First-principles data

amorphous SiO2 with 1.4 free OH per nm², reaction Si* + 2 AlCl3(g) → [2 Al in Si's place, with 2 Cl adsorbed]* + SiCl4(g) at a top Si atom (originally bonded to 4 O), 1.45 nm² cell by r²SCAN+rVV10 (remark: not checked against measurements; a state may be metastable; another Si also takes a fifth neighbour, which the equation doesn't show; one patch of a glass that a learned potential made; the site is in a strained three-membered ring; the surface is metastable, as it has a lower form) -> energy change of the conversion reaction -2.56 eV